First-principles data

ωB97M-V/SMD//B3LYP-D4 gives HF-induced Ge-Ge bond breaking in Ge(GeH₃)₂F-GeH₃ (a germanium cluster model) in water (3 further explicit waters, etchant at 1 mol/L, direct path with no adduct) (remark: this method missed its lab check) an electronic energy of the pre-reaction complex with respect to the separated reactants of -29.0 kJ/mol, an electronic energy of the transition state relative to the separated reactants (Ge-F forms, Ge-Ge breaks and 4 H transfers) of 99.3 kJ/mol and an E_el(product complex) − E_el(separated reactants) of -33.0 kJ/mol.

ωB97M-V/SMD//B3LYP-D4 predicts that the NH₃-aided reaction of Si(NHSiH₃)₂(OH)-NHSiH₃ (SiN cluster model) with liquid water to break the Si-N bond (3 further explicit waters, etchant at 1 mol/L, associative path) (remark: this method missed its lab check) has an electronic energy of the pre-reaction complex with respect to the separated reactants of -42.7 kJ/mol, an electronic energy of the first transition state (Si-O bond formation) relative to the separated reactants of -7.3 kJ/mol, an electronic energy of formation of the first intermediate (adduct) from the isolated reactants of -13.4 kJ/mol, an E_el(TS2, H transfer) − E_el(separated reactants) of -9.5 kJ/mol, an INT2 (adduct) electronic energy relative to infinitely separated reactants of -31.6 kJ/mol and a ΔE_el of the H-transfer transition state TS3 vs. separated reactants of -6.1 kJ/mol.

ωB97M-V/SMD//B3LYP-D4 gives Zr-O bond breaking by HCl(aq) in ZrO₂ modeled as a ZrF₃-OZr(OH)₃ cluster (3 further explicit waters, etchant at 1 mol/L, its parts already together, a path on which the metal first binds the new group) (remark: this method missed its lab check; includes the metal's uptake of water; the metal may hold too few waters; forms with a further bridge, which can be much lower, were left out) an electronic energy of the pre-reaction complex with respect to the separated reactants of -186.8 kJ/mol, an electronic energy of the first transition state (Zr-Cl bond formation) relative to the separated reactants of -158.3 kJ/mol, an INT electronic energy vs. separated reactants (non-water ligand added to metal, target bond unbroken) of -202.9 kJ/mol, an electronic energy of TS2 (Zr-O bond cleavage) relative to the separated reactants of -142.1 kJ/mol and an E_el(product complex) − E_el(separated reactants) of -159.0 kJ/mol.

ωB97M-V/SMD//B3LYP-D4 predicts that the aqueous cleavage of the Si-O bond of Si((CH2)3NH2)(OH)2-OSiH3 (a cluster model of a low-k film or a silane's monolayer) by HF with H3O⁺ (3 further explicit waters, etchant at 1 mol/L, its parts already together, associative path) (remark: this method missed its lab check) has an electronic energy of the pre-reaction complex with respect to the separated reactants of -123.8 kJ/mol, an electronic energy of the first transition state (Si-F bond formation) relative to the separated reactants of -82.4 kJ/mol, an electronic energy of formation of the first intermediate (adduct) from the isolated reactants of -96.4 kJ/mol, an E_el(TS2, H transfer) − E_el(separated reactants) of -98.1 kJ/mol, an INT2 (adduct) electronic energy relative to infinitely separated reactants of -107.7 kJ/mol and a relative electronic energy of TS3 (Si-O scission, separated reactants set to zero) of -99.5 kJ/mol.

ωB97M-V/SMD//B3LYP-D4 predicts that Ge-O bond breaking by H₃PO₄(aq) in GeO₂ modeled as a Ge(OH)₃-OGe(OH)₃ cluster (3 further explicit waters, etchant at 1 mol/L, associative path) (remark: this method missed its lab check) has an electronic energy of the pre-reaction complex with respect to the separated reactants of -77.4 kJ/mol, an electronic energy of the first transition state (Ge-O bond formation) relative to the separated reactants of -52.7 kJ/mol, an electronic energy of the intermediate (IM, adduct) relative to the separated-reactant asymptote of -58.9 kJ/mol, an E_elec(TS2, Ge–O breaking and H transfer) − E_elec(separated reactants) of -39.2 kJ/mol and an E_el(product complex) − E_el(separated reactants) of -66.3 kJ/mol.

ωB97M-V/SMD//B3LYP-D4 predicts that the aqueous cleavage of the Sn-O bond of Sn(CH3)(OH)2-OSn(OH)2CH3 (a cluster model of a tin-oxo resist) by HF with H3O⁺ (3 further explicit waters, etchant at 1 mol/L, its parts already together, a path on which the metal first binds the new group) (remark: this method missed its lab check; includes the metal's uptake of water; the metal may hold too few waters; forms with a further bridge, which can be much lower, were left out) has an electronic energy of the pre-reaction complex with respect to the separated reactants of -140.1 kJ/mol, an electronic energy of the first transition state (Sn-F bond formation) relative to the separated reactants of -105.1 kJ/mol, an INT electronic energy vs. separated reactants (non-water ligand added to metal, target bond unbroken) of -167.6 kJ/mol, an electronic energy of TS2 (Sn-O bond cleavage) relative to the separated reactants of -116.2 kJ/mol and an E_el(product complex) − E_el(separated reactants) of -130.5 kJ/mol.

ωB97M-V/SMD//B3LYP-D4 predicts that Ge-Sn bond breaking by HF(aq) in GeSn modeled as a GeH₂(OH)-SnH₃ cluster (3 further explicit waters, etchant at 1 mol/L, associative path) (remark: this method missed its lab check) has an electronic energy of the pre-reaction complex with respect to the separated reactants of -34.1 kJ/mol, a ΔE_el(separated reactants → TS1, Ge–F formation + 4 H transfers) of 11.9 kJ/mol, an electronic energy of formation of the first intermediate (adduct) from the isolated reactants of -49.0 kJ/mol, an E_elec(TS2, Ge–Sn breaking and H transfer) − E_elec(separated reactants) of 66.2 kJ/mol, an electronic energy of IM2 (bond cleaved, new group attached to the centre) with respect to the isolated reactants of 49.7 kJ/mol and a ΔE_el of the H-transfer transition state TS3 vs. separated reactants of 74.8 kJ/mol.

ωB97M-V/SMD//B3LYP-D4 gives the aqueous cleavage of the Si-O bond of Si(OH)3-OAs(OH)2 (a cluster model of arsenic-doped oxide) by HF2⁻ (3 further explicit waters, etchant at 1 mol/L, associative path) (remark: this method missed its lab check) an electronic energy of the pre-reaction complex with respect to the separated reactants of -59.9 kJ/mol, an electronic energy ΔE of transition state 1 (hydrogen transfer and Si–F bond formation) referenced to the free reactants of -19.8 kJ/mol, an electronic energy of formation of the first intermediate (adduct) from the isolated reactants of -49.7 kJ/mol, an E_el(TS2, H transfer) − E_el(separated reactants) of -42.4 kJ/mol, an INT2 (adduct) electronic energy relative to infinitely separated reactants of -45.8 kJ/mol and a relative electronic energy of TS3 (Si-O scission, separated reactants set to zero) of -42.8 kJ/mol.

ωB97M-V/SMD//B3LYP-D4 gives the Si–N scission of a water-solvated silicon nitride cluster (Si(OH)₃-NHSiF₃) by HF in combination with the H₃O⁺ cation (3 further explicit waters, etchant at 1 mol/L, its parts already together, associative path) (remark: this method missed its lab check) an electronic energy of the pre-reaction complex with respect to the separated reactants of -43.7 kJ/mol, an electronic energy ΔE of transition state 1 (hydrogen transfer and Si–F bond formation) referenced to the free reactants of -23.0 kJ/mol, an electronic energy of formation of the first intermediate (adduct) from the isolated reactants of -52.2 kJ/mol, an E_el(TS2, H transfer) − E_el(separated reactants) of -47.8 kJ/mol, an INT2 (adduct) electronic energy relative to infinitely separated reactants of -78.2 kJ/mol and a ΔE_el of the H-transfer transition state TS3 vs. separated reactants of -32.2 kJ/mol.

ωB97M-V/SMD//B3LYP-D4 predicts that the aqueous-phase scission of the Si-C linkage by OH⁻ in the Si(OSiH₃)₃-CH₃ cluster representing an organosilicate low-κ dielectric (3 further explicit waters, etchant at 1 mol/L, associative path) (remark: this method missed its lab check) has an electronic energy of the pre-reaction complex with respect to the separated reactants of -28.4 kJ/mol, an electronic energy of the first transition state (Si-O bond formation) relative to the separated reactants of -16.1 kJ/mol, an electronic energy of the intermediate (IM, adduct) relative to the separated-reactant asymptote of -63.1 kJ/mol, an E_elec(TS2, Si–C breaking and H transfer) − E_elec(separated reactants) of 61.7 kJ/mol and an E_el(product complex) − E_el(separated reactants) of -161.8 kJ/mol.

ωB97M-V/SMD//B3LYP-D4 gives the aqueous cleavage of the Ge-Ge bond of Ge(GeH3)2(OH)-GeH3 (a cluster model of germanium) by HF2⁻ (3 further explicit waters, etchant at 1 mol/L, direct path with no adduct) (remark: this method missed its lab check) an electronic energy of the pre-reaction complex with respect to the separated reactants of -39.0 kJ/mol, an electronic energy of the first transition state relative to the separated reactants (Ge-F forms and Ge-Ge breaks) of 55.8 kJ/mol, a ΔE_elec of the intermediate (bond ruptured, new substituent on the central atom) relative to infinitely separated reactants of 52.0 kJ/mol, an electronic energy ΔE of the second TS (transfer of 3 H) measured from the separated reactants of 91.1 kJ/mol and an E_el(product complex) − E_el(separated reactants) of -42.1 kJ/mol.

ωB97M-V/SMD//B3LYP-D4 predicts that aqueous silicon–hydrogen bond oxidation in the Si(SiH₃)(SnH₃)(OH)–H cluster model of SiGeSn with H₂O₂ as the oxidant (3 further explicit waters, etchant at 1 mol/L, one-step oxidation) (remark: this method missed its lab check) has an electronic energy of the pre-reaction complex with respect to the separated reactants of -37.1 kJ/mol and an E_el(product complex) − E_el(separated reactants) of -481.4 kJ/mol.

ωB97M-V/SMD//B3LYP-D4 gives the HF-induced Si-Si cleavage of the SiGe model cluster Si(GeH₃)(SiH₃)(OH)-SiH₃ in water (3 further explicit waters, etchant at 1 mol/L, associative path) (remark: this method missed its lab check) an electronic energy of the pre-reaction complex with respect to the separated reactants of -32.5 kJ/mol, a ΔE_el(separated reactants → TS1, Si–F formation + 2 H transfers) of -0.6 kJ/mol, an electronic energy of the intermediate (IM, adduct) relative to the separated-reactant asymptote of -8.0 kJ/mol, an electronic energy of the second transition state relative to the separated reactants (Si-Si breaks and 2 H transfers) of 39.9 kJ/mol and an E_el(product complex) − E_el(separated reactants) of -134.2 kJ/mol.

ωB97M-V/SMD//B3LYP-D4 gives Si–N bond cleavage in the silicon nitride cluster model Si(NH₂)₃-NHSiH₃ by F⁻ with NH₄⁺ in aqueous solution (3 further explicit waters, etchant at 1 mol/L, its parts already together, associative path) (remark: this method missed its lab check) an electronic energy of the pre-reaction complex with respect to the separated reactants of -41.9 kJ/mol, an electronic energy of the first transition state (Si-F bond formation) relative to the separated reactants of -15.7 kJ/mol, an electronic energy of formation of the first intermediate (adduct) from the isolated reactants of -37.0 kJ/mol, an E_el(TS2, H transfer) − E_el(separated reactants) of -15.8 kJ/mol, an INT2 (adduct) electronic energy relative to infinitely separated reactants of -44.5 kJ/mol and a relative electronic energy of TS3 (Si-N scission, separated reactants set to zero) of -39.3 kJ/mol.

ωB97M-V/SMD//B3LYP-D4 gives the aqueous cleavage of the Si-O bond of Si(OH)2-O in the ring Si(OH)2O(SiH2O) (a cluster model of strained SiO2) by acid hydrolysis with H3O⁺ (3 further explicit waters, etchant at 1 mol/L, associative path) (remark: this method missed its lab check; probably too high, as the hydronium must stay beside the bond) an electronic energy of the pre-reaction complex with respect to the separated reactants of -38.3 kJ/mol, an electronic energy of the first transition state (Si-O bond formation) relative to the separated reactants of -22.8 kJ/mol, an electronic energy of formation of the first intermediate (adduct) from the isolated reactants of -44.0 kJ/mol, an E_el(TS2, H transfer) − E_el(separated reactants) of -27.4 kJ/mol, an INT2 (adduct) electronic energy relative to infinitely separated reactants of -30.2 kJ/mol and an electronic energy of the third transition state relative to the separated reactants (Si-O breaks and 3 H transfers) of -18.7 kJ/mol.

ωB97M-V/SMD//B3LYP-D4 predicts that the oxidation of the Si–Si bond in the silicon cluster model Si(SiH₃)(OH)₂-SiH₃ by HO₂⁻ in aqueous solution (3 further explicit waters, etchant at 1 mol/L, multistep oxidation) (remark: this method missed its lab check) has an electronic energy of the pre-reaction complex with respect to the separated reactants of -77.1 kJ/mol, an electronic energy of the first transition state (Si-O bond formation) relative to the separated reactants of -55.0 kJ/mol, an electronic energy of the intermediate (IM, adduct) relative to the separated-reactant asymptote of -70.7 kJ/mol, an electronic energy of the second transition state relative to the separated reactants (Si-O forms, Si-Si breaks, O-O breaks and 3 H transfers) of -58.9 kJ/mol and an E_el(product complex) − E_el(separated reactants) of -623.4 kJ/mol.

ωB97M-V/SMD//B3LYP-D4 predicts that the aqueous cleavage of the Si-O bond of Si(OH)-O at a bridgehead of the cage Si(OSiH2O)3SiH (a cluster model of SiO2) by HF2⁻ (3 further explicit waters, etchant at 1 mol/L, associative path) (remark: this method missed its lab check) has an electronic energy of the pre-reaction complex with respect to the separated reactants of -51.1 kJ/mol, an electronic energy of the first transition state (Si-F bond formation) relative to the separated reactants of -29.2 kJ/mol, an electronic energy of the intermediate (IM, adduct) relative to the separated-reactant asymptote of -50.1 kJ/mol, an E_elec(TS2, Si–O breaking and H transfer) − E_elec(separated reactants) of -37.2 kJ/mol and an E_el(product complex) − E_el(separated reactants) of -55.7 kJ/mol.

ωB97M-V/SMD//B3LYP-D4 gives the oxidation of the Ge-Si bond in the SiGe cluster model GeHF₂-SiH₃ by aqueous peracetic acid (3 further explicit waters, etchant at 1 mol/L, multistep oxidation) (remark: this method missed its lab check) an electronic energy of the pre-reaction complex with respect to the separated reactants of -32.4 kJ/mol, an electronic energy ΔE of transition state 1 (hydrogen transfer and Si–O bond formation) referenced to the free reactants of 10.4 kJ/mol, an electronic energy of the intermediate relative to the separated reactants (with the bond whole) of 8.3 kJ/mol, an electronic energy of the second transition state relative to the separated reactants (2 Ge-O bonds form, Ge-Si breaks, O-O breaks and 2 H transfers) of 21.4 kJ/mol and an E_el(product complex) − E_el(separated reactants) of -502.5 kJ/mol.

ωB97M-V/SMD//B3LYP-D4 gives the cleavage of the Y–O bond by aqueous OH⁻ in the YCl₂(H₂O)-OY(OH)₂(H₂O) cluster model of Y₂O₃ (3 further explicit waters, etchant at 1 mol/L, hydrolysis) (remark: this method missed its lab check; includes the metal's uptake of water; the metal may hold too few waters; forms with a further bridge, which can be much lower, were left out) an electronic energy of the pre-reaction complex with respect to the separated reactants of -185.3 kJ/mol, a ΔE‡ for Y–O cleavage relative to separated reactants of -129.0 kJ/mol and an E_el(product complex) − E_el(separated reactants) of -133.9 kJ/mol.

ωB97M-V/SMD//B3LYP-D4 predicts that the aqueous oxidation of the Si-Si bond of SiH2(OH)-Si(GeH3)3 (a cluster model of SiGe) by peracetic acid (3 further explicit waters, etchant at 1 mol/L, multistep oxidation) (remark: this method missed its lab check) has an electronic energy of the pre-reaction complex with respect to the separated reactants of -40.3 kJ/mol, a ΔE_el(separated reactants → TS1, Si–O formation + 2 H transfers) of -4.6 kJ/mol, an electronic energy of the intermediate (IM, adduct) relative to the separated-reactant asymptote of -7.9 kJ/mol, an electronic energy of the second transition state relative to the separated reactants (Si-O forms, Si-Si breaks and O-O breaks) of 8.5 kJ/mol and an E_el(product complex) − E_el(separated reactants) of -564.8 kJ/mol.

ωB97M-V/SMD//B3LYP-D4 predicts that the Si–O bond-breaking reaction between HF and Si(OH)₃-OH with participation of H₃O⁺ under aqueous conditions (3 further explicit waters, etchant at 1 mol/L, its parts already together, associative path) (remark: this method missed its lab check) has an electronic energy of the pre-reaction complex with respect to the separated reactants of -42.9 kJ/mol, a ΔE_el(separated reactants → TS1, Si–F formation + 3 H transfers) of -9.4 kJ/mol, an electronic energy of the intermediate (IM, adduct) relative to the separated-reactant asymptote of -64.3 kJ/mol, an electronic energy of TS2 (Si-O bond cleavage) relative to the separated reactants of -52.2 kJ/mol and an E_el(product complex) − E_el(separated reactants) of -75.9 kJ/mol.

ωB97M-V/SMD//B3LYP-D4 predicts that aqueous-phase H₃PO₄ attack cleaving the Zr–N linkage of the Zr(OH)₃-NH₂ cluster representing an oxidized zirconium nitride surface (3 further explicit waters, etchant at 1 mol/L, a path on which the metal first binds the new group) (remark: this method missed its lab check; includes the metal's uptake of water; the metal may hold too few waters) has an electronic energy of the pre-reaction complex with respect to the separated reactants of -184.8 kJ/mol, an electronic energy of the first transition state (Zr-O bond formation) relative to the separated reactants of -163.7 kJ/mol, an electronic energy ΔE of intermediate 1 (bond unbroken, new ligand other than H₂O on the metal centre) with respect to the free reactants of -218.9 kJ/mol, an E_el(TS2, Zr–O forming) − E_el(separated reactants) of -191.4 kJ/mol, an electronic energy of the second intermediate (bond intact, new non-water ligand on the metal) relative to separated reactants of -232.1 kJ/mol and an electronic energy change from the separated reactants to the third transition state, in which the Zr–N bond is cleaved and H is transferred of -185.0 kJ/mol.

ωB97M-V/SMD//B3LYP-D4 gives the silicon nitride wet-etch step in which aqueous H₃O⁺ breaks the Si-N bond of the model cluster Si(NH₂)₂(OH)-NH₂ by acid hydrolysis (3 further explicit waters, etchant at 1 mol/L, associative path) (remark: this method missed its lab check) an electronic energy of the pre-reaction complex with respect to the separated reactants of -92.3 kJ/mol, an electronic energy of the first transition state (Si-O bond formation) relative to the separated reactants of -76.0 kJ/mol, an electronic energy ΔE of the second TS (transfer of 3 H) measured from the separated reactants of -83.7 kJ/mol, an INT2 (adduct) electronic energy relative to infinitely separated reactants of -171.7 kJ/mol, a relative electronic energy of TS3 (Si-N scission, separated reactants set to zero) of -120.8 kJ/mol and an E_el(product complex) − E_el(separated reactants) of -208.1 kJ/mol.

ωB97M-V/SMD//B3LYP-D4 predicts that the aqueous cleavage of the Si-F bond of Si(SiH3)3-F (a cluster model of silicon after a halogen's etch) by H3PO4 (3 further explicit waters, etchant at 1 mol/L, associative path) (remark: this method missed its lab check) has an electronic energy of the pre-reaction complex with respect to the separated reactants of -42.3 kJ/mol, an electronic energy ΔE of transition state 1 (hydrogen transfer and Si–O bond formation) referenced to the free reactants of -17.4 kJ/mol, an electronic energy of the intermediate (IM, adduct) relative to the separated-reactant asymptote of -17.0 kJ/mol, an E_elec(TS2, Si–F breaking and H transfer) − E_elec(separated reactants) of -3.1 kJ/mol and an E_el(product complex) − E_el(separated reactants) of -31.8 kJ/mol.